Relaxed structures from a DFT study of HCOO adsorbed on Mo(321) precovered with 7.2 Cl per nm²

They can include metastable forms and reference structures, such as a clean host or a free molecule. Learned potentials proposed many of the starting structures, and made any amorphous part.

A slab (CCl8HMo66O2), relaxed in rev-vdW-DF2 with the first 30 atoms held:
78
Lattice="9.9571 0 0 -1.9914 11.1768 0 0 0 25" pbc="T T F"
Mo 0 0 6
Mo 7.966 1.863 6
Mo 5.974 3.726 6
Mo 3.983 5.588 6
Mo 1.991 7.451 6
Mo 0 9.314 6
Mo 2.987 0.532 6.841
Mo 0.996 2.395 6.841
Mo 8.961 4.258 6.841
Mo 6.97 6.121 6.841
Mo 4.978 7.983 6.841
Mo 2.987 9.846 6.841
Mo 5.974 1.065 7.683
Mo 3.983 2.927 7.683
Mo 1.991 4.79 7.683
Mo 0 6.653 7.683
Mo 7.966 8.516 7.683
Mo 5.974 10.379 7.683
Mo 8.961 1.597 8.525
Mo 6.97 3.46 8.525
Mo 4.978 5.322 8.525
Mo 2.987 7.185 8.525
Mo 0.996 9.048 8.525
Mo -0.996 10.911 8.525
Mo 3.983 0.266 9.366
Mo 1.991 2.129 9.366
Mo 0 3.992 9.366
Mo 7.966 5.854 9.366
Mo 5.974 7.717 9.366
Mo 3.983 9.58 9.366
Mo 6.989 0.804 10.216
Mo 5.004 2.668 10.199
Mo 3.002 4.529 10.235
Mo 1.016 6.388 10.195
Mo -0.977 8.264 10.22
Mo 6.988 10.118 10.194
Mo 0.051 1.307 11.057
Mo 8.003 3.191 11.08
Mo 6.01 5.03 11.083
Mo 4.005 6.911 11.067
Mo 2.039 8.751 11.086
Mo 0.031 10.637 11.051
Mo 6.982 7.461 11.819
Mo 3.019 11.16 11.819
Mo 3.019 1.835 11.906
Mo 1.016 3.752 11.858
Mo -0.987 5.585 11.899
Mo 5 9.289 11.916
Mo 8 0.465 12.71
Mo 3.999 4.159 12.709
Mo 0.025 7.929 12.686
Mo 5.994 2.32 12.793
Mo 1.972 6.028 12.813
Mo 7.979 9.783 12.79
Mo 0.996 1.235 13.499
Mo 8.993 2.913 13.469
Mo 4.99 6.645 13.537
Mo 0.967 10.349 13.515
Mo 6.972 4.877 13.554
Mo 2.999 8.613 13.564
Mo 4.03 1.523 14.248
Mo 7.889 7.189 14.247
Mo 0.029 5.309 14.345
Mo 6.043 8.995 14.341
Mo 4.002 10.911 14.28
Mo 1.939 3.404 14.409
Cl 7.116 2.974 15.107
Cl 2.994 6.663 15.089
Cl -1.025 10.587 15.107
Cl 2.172 9.745 15.726
Cl 6.189 6.039 15.773
Cl -0.427 7.096 16.055
O 6.747 0.249 16.235
Cl 3.597 2.792 16.223
O 6.086 9.622 16.317
Cl 0.62 4.037 16.387
C 5.54 10.649 16.841
H 5.785 10.868 17.895

A slab (CCl8HMo66O2), relaxed in rev-vdW-DF2 with the first 30 atoms held:
78
Lattice="9.9571 0 0 -1.9914 11.1768 0 0 0 25" pbc="T T F"
Mo 0 0 6
Mo 7.966 1.863 6
Mo 5.974 3.726 6
Mo 3.983 5.588 6
Mo 1.991 7.451 6
Mo 0 9.314 6
Mo 2.987 0.532 6.841
Mo 0.996 2.395 6.841
Mo 8.961 4.258 6.841
Mo 6.97 6.121 6.841
Mo 4.978 7.983 6.841
Mo 2.987 9.846 6.841
Mo 5.974 1.065 7.683
Mo 3.983 2.927 7.683
Mo 1.991 4.79 7.683
Mo 0 6.653 7.683
Mo 7.966 8.516 7.683
Mo 5.974 10.379 7.683
Mo 8.961 1.597 8.525
Mo 6.97 3.46 8.525
Mo 4.978 5.322 8.525
Mo 2.987 7.185 8.525
Mo 0.996 9.048 8.525
Mo -0.996 10.911 8.525
Mo 3.983 0.266 9.366
Mo 1.991 2.129 9.366
Mo 0 3.992 9.366
Mo 7.966 5.854 9.366
Mo 5.974 7.717 9.366
Mo 3.983 9.58 9.366
Mo 6.989 0.815 10.221
Mo 4.996 2.676 10.227
Mo 3.014 4.525 10.206
Mo 1.012 6.394 10.227
Mo -0.975 8.248 10.201
Mo 6.986 10.126 10.222
Mo 0.044 1.319 11.062
Mo 8.007 3.163 11.072
Mo 6.01 5.034 11.086
Mo 4.028 6.894 11.061
Mo 2.034 8.764 11.066
Mo 0.045 10.61 11.057
Mo 4.999 9.331 11.848
Mo 4.982 0.004 11.883
Mo 3.025 1.872 11.873
Mo 1.009 3.726 11.895
Mo -0.982 5.595 11.851
Mo 6.975 7.453 11.903
Mo 2.003 6.053 12.695
Mo 7.974 9.764 12.698
Mo 7.995 0.439 12.786
Mo 6.002 2.309 12.802
Mo 3.965 4.194 12.814
Mo -0.021 7.897 12.81
Mo 1 1.026 13.446
Mo 8.987 3.069 13.498
Mo 6.991 4.78 13.47
Mo 4.966 6.823 13.507
Mo 2.997 8.472 13.468
Mo 0.975 10.492 13.485
Mo 3.829 1.55 14.347
Mo 2.005 3.454 14.348
Mo 7.968 7.169 14.325
Mo 4.016 10.877 14.271
Mo -0.072 5.272 14.36
Mo 5.894 9.037 14.396
Cl 9.138 1.222 15.14
Cl 5.032 5.002 15.116
Cl 1.084 8.624 15.096
Cl 5.989 1.904 15.49
O 2.893 2.468 16.143
Cl 1.656 5.133 16.101
Cl 7.674 8.862 16.084
O 3.372 0.334 16.347
Cl 8.441 5.729 16.31
Cl 4.593 9.779 16.386
C 2.898 1.373 16.842
H 2.485 1.411 17.865

A slab (CCl8HMo66O2), relaxed in rev-vdW-DF2 with the first 30 atoms held:
78
Lattice="9.9571 0 0 -1.9914 11.1768 0 0 0 25" pbc="T T F"
Mo 0 0 6
Mo 7.966 1.863 6
Mo 5.974 3.726 6
Mo 3.983 5.588 6
Mo 1.991 7.451 6
Mo 0 9.314 6
Mo 2.987 0.532 6.841
Mo 0.996 2.395 6.841
Mo 8.961 4.258 6.841
Mo 6.97 6.121 6.841
Mo 4.978 7.983 6.841
Mo 2.987 9.846 6.841
Mo 5.974 1.065 7.683
Mo 3.983 2.927 7.683
Mo 1.991 4.79 7.683
Mo 0 6.653 7.683
Mo 7.966 8.516 7.683
Mo 5.974 10.379 7.683
Mo 8.961 1.597 8.525
Mo 6.97 3.46 8.525
Mo 4.978 5.322 8.525
Mo 2.987 7.185 8.525
Mo 0.996 9.048 8.525
Mo -0.996 10.911 8.525
Mo 3.983 0.266 9.366
Mo 1.991 2.129 9.366
Mo 0 3.992 9.366
Mo 7.966 5.854 9.366
Mo 5.974 7.717 9.366
Mo 3.983 9.58 9.366
Mo 6.989 0.815 10.22
Mo 4.996 2.676 10.227
Mo 3.014 4.524 10.205
Mo 1.012 6.394 10.227
Mo -0.975 8.248 10.201
Mo 6.985 10.126 10.222
Mo 0.044 1.319 11.062
Mo 8.007 3.163 11.072
Mo 6.01 5.034 11.085
Mo 4.028 6.894 11.062
Mo 2.033 8.764 11.066
Mo 0.044 10.61 11.058
Mo 4.999 9.33 11.849
Mo 4.982 0.004 11.883
Mo 3.025 1.871 11.873
Mo 1.01 3.725 11.894
Mo -0.982 5.595 11.851
Mo 6.975 7.452 11.904
Mo 2.002 6.053 12.694
Mo 7.974 9.764 12.698
Mo 7.994 0.439 12.786
Mo 6.002 2.309 12.801
Mo 3.965 4.194 12.813
Mo -0.022 7.896 12.809
Mo 1 1.027 13.446
Mo 8.987 3.068 13.497
Mo 6.99 4.78 13.47
Mo 4.965 6.823 13.507
Mo 2.995 8.473 13.468
Mo 0.975 10.491 13.485
Mo 3.827 1.549 14.347
Mo 2.005 3.453 14.347
Mo 7.967 7.168 14.325
Mo 4.015 10.877 14.272
Mo -0.072 5.272 14.358
Mo 5.893 9.037 14.397
Cl 9.135 1.22 15.139
Cl 5.026 4.998 15.113
Cl 1.081 8.621 15.096
Cl 5.987 1.902 15.495
O 2.893 2.464 16.145
Cl 1.652 5.129 16.102
Cl 7.67 8.855 16.087
O 3.368 0.329 16.342
Cl 8.434 5.72 16.307
Cl 4.59 9.777 16.387
C 2.897 1.368 16.841
H 2.488 1.403 17.865

A slab (CCl8HMo66O2), relaxed in rev-vdW-DF2 with the first 30 atoms held:
78
Lattice="9.9571 0 0 -1.9914 11.1768 0 0 0 25" pbc="T T F"
Mo 0 0 6
Mo 7.966 1.863 6
Mo 5.974 3.726 6
Mo 3.983 5.588 6
Mo 1.991 7.451 6
Mo 0 9.314 6
Mo 2.987 0.532 6.841
Mo 0.996 2.395 6.841
Mo 8.961 4.258 6.841
Mo 6.97 6.121 6.841
Mo 4.978 7.983 6.841
Mo 2.987 9.846 6.841
Mo 5.974 1.065 7.683
Mo 3.983 2.927 7.683
Mo 1.991 4.79 7.683
Mo 0 6.653 7.683
Mo 7.966 8.516 7.683
Mo 5.974 10.379 7.683
Mo 8.961 1.597 8.525
Mo 6.97 3.46 8.525
Mo 4.978 5.322 8.525
Mo 2.987 7.185 8.525
Mo 0.996 9.048 8.525
Mo -0.996 10.911 8.525
Mo 3.983 0.266 9.366
Mo 1.991 2.129 9.366
Mo 0 3.992 9.366
Mo 7.966 5.854 9.366
Mo 5.974 7.717 9.366
Mo 3.983 9.58 9.366
Mo 6.987 0.807 10.225
Mo 5.003 2.659 10.203
Mo 2.999 4.531 10.234
Mo 1.015 6.381 10.194
Mo -0.983 8.263 10.221
Mo 6.988 10.112 10.192
Mo 0.049 1.305 11.061
Mo 8.011 3.179 11.074
Mo 6.008 5.034 11.064
Mo 4.012 6.898 11.058
Mo 2.033 8.758 11.067
Mo 0.037 10.625 11.059
Mo 6.975 7.463 11.843
Mo 3.016 1.829 11.912
Mo 1.019 3.743 11.872
Mo -0.964 5.577 11.876
Mo 5.011 9.277 11.902
Mo 3.02 11.173 11.853
Mo 8 0.455 12.703
Mo 4.014 4.181 12.709
Mo 0.035 7.913 12.686
Mo 5.97 2.322 12.815
Mo 1.974 6.046 12.819
Mo 7.955 9.773 12.807
Mo 0.993 1.215 13.492
Mo 8.98 2.9 13.481
Mo 7 4.89 13.465
Mo 3.003 8.604 13.465
Mo 1 10.314 13.548
Mo 4.983 6.589 13.567
Mo 3.968 1.573 14.282
Mo 7.937 7.114 14.259
Mo 4.048 10.841 14.307
Mo 1.973 3.399 14.39
Mo -0.013 5.328 14.355
Mo 5.953 9.043 14.376
Cl 7.061 3.116 15.114
Cl 2.921 6.787 15.104
Cl -1.025 10.52 15.052
Cl 6.036 7.027 15.944
Cl 2.035 10.795 15.909
Cl -0.454 7.034 16.129
O 6.845 0.409 16.154
Cl 3.694 3.075 16.168
Cl 0.605 3.992 16.348
O 6.35 9.931 16.252
C 5.798 10.972 16.72
H 8.16 0.181 17.686

A slab (CCl8HMo66O2), relaxed in rev-vdW-DF2 with the first 30 atoms held:
78
Lattice="9.9571 0 0 -1.9914 11.1768 0 0 0 25" pbc="T T F"
Mo 0 0 6
Mo 7.966 1.863 6
Mo 5.974 3.726 6
Mo 3.983 5.588 6
Mo 1.991 7.451 6
Mo 0 9.314 6
Mo 2.987 0.532 6.841
Mo 0.996 2.395 6.841
Mo 8.961 4.258 6.841
Mo 6.97 6.121 6.841
Mo 4.978 7.983 6.841
Mo 2.987 9.846 6.841
Mo 5.974 1.065 7.683
Mo 3.983 2.927 7.683
Mo 1.991 4.79 7.683
Mo 0 6.653 7.683
Mo 7.966 8.516 7.683
Mo 5.974 10.379 7.683
Mo 8.961 1.597 8.525
Mo 6.97 3.46 8.525
Mo 4.978 5.322 8.525
Mo 2.987 7.185 8.525
Mo 0.996 9.048 8.525
Mo -0.996 10.911 8.525
Mo 3.983 0.266 9.366
Mo 1.991 2.129 9.366
Mo 0 3.992 9.366
Mo 7.966 5.854 9.366
Mo 5.974 7.717 9.366
Mo 3.983 9.58 9.366
Mo 6.986 0.808 10.222
Mo 5.003 2.665 10.2
Mo 3.001 4.529 10.237
Mo 1.013 6.382 10.197
Mo -0.98 8.262 10.217
Mo 6.989 10.116 10.191
Mo 0.049 1.308 11.062
Mo 8.002 3.186 11.085
Mo 6.011 5.028 11.087
Mo 4.008 6.906 11.051
Mo 2.033 8.758 11.063
Mo 0.035 10.629 11.056
Mo 6.985 7.452 11.825
Mo 3.013 11.176 11.843
Mo 3.014 1.831 11.918
Mo 1.017 3.749 11.863
Mo -0.983 5.579 11.899
Mo 5.013 9.283 11.885
Mo 8 0.444 12.705
Mo 3.993 4.169 12.707
Mo 0.044 7.939 12.686
Mo 5.969 2.319 12.814
Mo 1.978 6.049 12.82
Mo 7.971 9.778 12.789
Mo 0.989 1.224 13.499
Mo 8.992 2.912 13.475
Mo 4.97 6.626 13.54
Mo 3.015 8.63 13.469
Mo 0.99 10.32 13.55
Mo 6.974 4.873 13.555
Mo 7.916 7.18 14.232
Mo 3.985 1.554 14.287
Mo 0.031 5.325 14.347
Mo 5.997 8.982 14.332
Mo 4.033 10.851 14.305
Mo 1.952 3.409 14.401
Cl 7.103 2.963 15.102
Cl 2.959 6.833 15.119
Cl -1.074 10.548 15.082
Cl 6.176 6.06 15.754
Cl 2.024 10.789 15.926
Cl -0.434 7.091 16.075
O 6.907 0.219 16.214
Cl 3.686 3.066 16.161
O 6.128 9.518 16.334
Cl 0.611 4.025 16.375
C 5.669 10.601 16.831
H 5.961 10.846 17.867

A slab (Cl8Mo66), relaxed in rev-vdW-DF2 with the first 30 atoms held:
74
Lattice="9.9571 0 0 -1.9914 11.1768 0 0 0 25" pbc="T T F"
Mo 0 0 6
Mo 7.966 1.863 6
Mo 5.974 3.726 6
Mo 3.983 5.588 6
Mo 1.991 7.451 6
Mo 0 9.314 6
Mo 2.987 0.532 6.841
Mo 0.996 2.395 6.841
Mo 8.961 4.258 6.841
Mo 6.97 6.121 6.841
Mo 4.978 7.983 6.841
Mo 2.987 9.846 6.841
Mo 5.974 1.065 7.683
Mo 3.983 2.927 7.683
Mo 1.991 4.79 7.683
Mo 0 6.653 7.683
Mo 7.966 8.516 7.683
Mo 5.974 10.379 7.683
Mo 8.961 1.597 8.525
Mo 6.97 3.46 8.525
Mo 4.978 5.322 8.525
Mo 2.987 7.185 8.525
Mo 0.996 9.048 8.525
Mo -0.996 10.911 8.525
Mo 3.983 0.266 9.366
Mo 1.991 2.129 9.366
Mo 0 3.992 9.366
Mo 7.966 5.854 9.366
Mo 5.974 7.717 9.366
Mo 3.983 9.58 9.366
Mo 6.983 0.821 10.22
Mo 5.002 2.66 10.209
Mo 2.999 4.534 10.234
Mo 1.015 6.386 10.208
Mo -0.983 8.264 10.226
Mo 6.998 10.121 10.199
Mo 0.049 1.308 11.061
Mo 8.005 3.179 11.082
Mo 6.019 5.029 11.067
Mo 4.015 6.895 11.062
Mo 2.028 8.751 11.057
Mo 0.046 10.635 11.079
Mo 4.988 9.301 11.828
Mo 5.013 0.008 11.883
Mo 3.008 1.858 11.905
Mo 1.008 3.738 11.864
Mo -0.987 5.591 11.908
Mo 6.982 7.48 11.861
Mo 7.987 0.446 12.707
Mo 3.993 4.178 12.713
Mo 0 7.911 12.706
Mo 5.953 2.343 12.833
Mo 1.967 6.041 12.83
Mo 7.958 9.785 12.807
Mo 1.006 1.205 13.502
Mo 8.965 2.892 13.475
Mo 6.963 4.96 13.513
Mo 4.976 6.623 13.46
Mo 2.975 8.637 13.477
Mo 0.997 10.347 13.48
Mo -0.013 5.324 14.339
Mo 5.913 9.043 14.288
Mo 4.038 10.802 14.27
Mo 4.011 1.57 14.368
Mo 1.94 3.392 14.372
Mo 7.91 7.177 14.386
Cl 7.035 3.113 15.112
Cl 3.071 6.812 15.124
Cl -0.899 10.555 15.146
Cl 3.622 3.205 16.143
Cl -0.319 6.994 16.109
Cl 5.146 0.389 16.34
Cl 0.494 3.896 16.305
Cl 6.629 8.148 16.377
